First-principles data

With r2SCAN, we obtain for CuMnSe2 in P-4m2 a mean Bader basin volume (Cu) of 14.7 Å³, a mean Bader basin volume (Mn) of 14.5 Å³ and a mean Bader basin volume (Se) of 29.8 Å³.